We ran r2SCAN+rVV10 on Ba2ZnTeS5 (Cmc21) and found that its E<sub>nonpolar</sub> − E<sub>polar</sub> is 90.4 meV/atom.